* hydroxylated bixbyite In<sub>2</sub>O<sub>3</sub>(111) surface with 3.4 bridging OH groups per nm², surface In atom (bonded to 5 O, and to O of the adsorbate; 1.4 Å below the adsorbate-free surface's top heavy atom; one of 2 alike) beside the adsorbed product of the step OH* + AcOH → OAc* + H2O, adsorbate coverage of 0.56 per nm²: r²SCAN+rVV10 (remark: the product may have lower forms) minimum In–O bond length 2.12 Å, distance from In to its farthest bonded O neighbor 2.32 Å, length of the In-O bond to the adsorbed species 2.20 Å